Simulation summary

BEEF-vdW run on rocksalt LiBr finished: νTO(Γ) = 141 cm^-1 [expt.: zone-centre TO phonon = 170.9 cm⁻¹ (300 K)]
revPBE run on ZnMn2O4 (I41/amd) (remark: the highest polar mode's) finished: νTO(Γ) = 566 cm^-1
r²SCAN run on zircon-type ScPO4 (I41/amd) (remark: the highest polar mode's) finished: νTO(Γ) = 1072 cm^-1
r2SCANh run on TlCl (Pm-3m) finished: νTO(Γ) = 45.0 cm^-1 [expt.: zone-centre TO phonon = 63 cm⁻¹ (infrared reflectivity oscillator fit)]
r2SCANh run on wurtzite GaN (remark: the highest polar mode's) finished: νTO(Γ) = 563 cm^-1 [expt.: zone-centre TO phonon = 534 cm⁻¹ (wurtzite, A1, extrapolated to 0 K, Raman)]
r2SCAN+U+rVV10 run on CrBr3 (R-3) (remark: the highest polar mode's) finished: νTO(Γ) = 306 cm^-1
RPBE run on zincblende BP (F-43m) finished: νTO(Γ) = 791 cm^-1 [expt.: zone-centre TO phonon = 823 cm⁻¹ (sphalerite)]
RPBE run on wolframite-type MgWO4 (P2/c) (remark: the highest polar mode's) finished: νTO(Γ) = 825 cm^-1